DFT results

Task: estimate the r²SCAN result for full-Heusler Co2TiSn(110) surface (top layer Co2TiSn, then Co2TiSn).
Answer: μ_loc (topmost Co atoms) 1.29 μB

Q: What does r²SCAN+U give for the (001) surface of MnVO4 in Imma (ending in 2 O over V)?
A: The μ_loc (topmost Mn atoms) is 3.26 μB.

Q: What does r²SCAN give for AgCu3F6(20-1) surface in C2/m (top layer 2 F, then F, pattern: 2 of 2 that end so)?
A: The μ_loc (topmost Cu atoms) is 0.53 μB.

Q: What does r²SCAN give for FeTi2(PO4)3(01-12) surface in R-3c (top layer a half-occupied layer of O, then a half-occupied layer of Fe, a half-occupied layer of O and 2 O)?
A: The μ_loc (topmost Fe atoms) is 3.18 μB and the μ_loc (topmost Ti atoms) is 0.01 μB.

Q: What does r²SCAN give for orthorhombic MnNiGe(001) surface in Pnma (top layer Mn, then Ge)?
A: The μ_loc (topmost Mn atoms) is 3.94 μB.

Task: estimate the r²SCAN result for MnPd5(10-10) surface in P-62m (top layer 2 Pd, then MnPd).
Answer: μ_loc (topmost Mn atoms) 4.23 μB

Q: What does r²SCAN give for Ta4MoFe(100) surface in P4/mmm (top layer a half-occupied layer of Ta2Mo, then Ta2Fe)?
A: The μ_loc (topmost Fe atoms) is 1.55 μB.

Q: What does r²SCAN give for the (010) surface of Ca2YIrO6 in P21/c (ending in O over O)?
A: The μ_loc (topmost Ir atoms) is 0.88 μB.

Q: What does r²SCAN give for BaCoOS(130) surface in Cmcm (top layer Co, then Ba)?
A: The μ_loc (topmost Co atoms) is 2.10 μB.

Task: estimate the r²SCAN+U result for the (010) surface of Co3(BO3)2 in Pnnm (ending in O over half a plane of B, 2 O and 3 Co).
Answer: μ_loc (topmost Co atoms) 2.45 μB

Task: estimate the r²SCAN result for the (100) surface of Pu2C3 in I-43d (ending in half a plane of C over Pu2C).
Answer: μ_loc (topmost Pu atoms) 4.49 μB

Q: What does r²SCAN give for the (131) surface of FePt2 in Cmcm (ending in FePt2 over FePt2)?
A: The μ_loc (topmost Pt atoms) is 0.34 μB and the μ_loc (topmost Fe atoms) is 3.46 μB.

Q: What does r²SCAN give for the (100) surface of Cu2MoO5 in C2/m (ending in 2 O over Cu)?
A: The μ_loc (topmost Cu atoms) is 0.58 μB.

Q: What does r²SCAN give for uranium diarsenide(101) surface in P4/nmm (top layer As, then As and U)?
A: The μ_loc (topmost U atoms) is 2.14 μB.

Task: estimate the r²SCAN result for TiCu2(100) surface in Cmcm (top layer Cu, then Ti).
Answer: μ_loc (topmost Ti atoms) 0.65 μB

Q: What does r²SCAN give for PuCoAl(011) surface in Amm2 (top layer Pu, then Co, Al and PuCoAl)?
A: The μ_loc (topmost Pu atoms) is 4.85 μB and the μ_loc (topmost Co atoms) is 0.87 μB.

Task: estimate the r²SCAN result for gadolinium orthogallate(110) surface in Pnma (top layer O, then a half-occupied layer of O and Gd).
Answer: μ_loc (topmost Gd atoms) 6.79 μB

Task: estimate the r²SCAN result for the (301) surface of Co5Ni4 in I4/mmm (ending in Co5Ni4 over Co5Ni4).
Answer: μ_loc (topmost Ni atoms) 0.81 μB and μ_loc (topmost Co atoms) 2.03 μB

Task: estimate the r²SCAN result for GdO2(11-1) surface in C2/m (top layer O, then O and Gd).
Answer: μ_loc (topmost Gd atoms) 6.85 μB

Task: estimate the r²SCAN+U result for Gd2NiO4(110) surface in I4/mmm (top layer a half-occupied layer of O, then Gd2NiO2).
Answer: μ_loc (topmost Gd atoms) 6.82 μB and μ_loc (topmost Ni atoms) 1.57 μB

Q: What does r²SCAN give for Ba122(101) surface in I4/mmm (top layer As, then Fe)?
A: The μ_loc (topmost Fe atoms) is 2.83 μB.

Q: What does r²SCAN+U+rVV10 give for Cs3CoBr5(110) surface in I4/mcm (top layer a half-occupied layer of Cs2Br2, then Cs)?
A: The μ_loc (topmost Co atoms) is 2.59 μB.

Q: What does r²SCAN give for Sc3In2Ga(110) surface in P4/mmm (top layer Sc3In2Ga, then Sc3In2Ga)?
A: The μ_loc (topmost Sc atoms) is 0.09 μB.

Q: What does r²SCAN give for InRu2O6(0001) surface in P-3m1 (top layer In, then 3 O)?
A: The μ_loc (topmost Ru atoms) is 0.67 μB.

Task: estimate the r²SCAN result for the (111) surface of L12 CrPt3 in Pm-3m (ending in CrPt3 over CrPt3).
Answer: μ_loc (topmost Cr atoms) 3.48 μB

Task: estimate the r²SCAN result for the (10-10) surface of TiPo in P63/mmc (ending in Po over 2 Ti).
Answer: μ_loc (topmost Ti atoms) 1.45 μB

Task: estimate the r²SCAN result for the (11-20) surface of Sr4IrO6 in R-3c (ending in 2 Sr over 2 O).
Answer: μ_loc (topmost Ir atoms) 0.46 μB

Q: What does r²SCAN give for the (001) surface of NiPt2 in I4/mmm (ending in Pt over Ni)?
A: The μ_loc (topmost Pt atoms) is 0.37 μB and the μ_loc (topmost Ni atoms) is 1.13 μB.

Task: estimate the r²SCAN result for the (111) surface of BaCu3O4 in Cmmm (ending in O over Cu).
Answer: μ_loc (topmost Cu atoms) 0.46 μB

Q: What does r²SCAN+rVV10 give for C6H8Cl2CuN2(001) surface in C2/m (top layer 2 H, then 2 H)?
A: The μ_loc (topmost Cu atoms) is 0.59 μB.

Q: What does r²SCAN+U give for 6H-Ba3Cr2MoO9(10-12) surface (top layer a half-occupied layer of Ba, then BaO2)?
A: The μ_loc (topmost Cr atoms) is 2.16 μB.

Q: What does r²SCAN+rVV10 give for V2Te9(11-1) surface in C2/c (top layer Te, then Te and Te)?
A: The μ_loc (topmost V atoms) is 1.48 μB.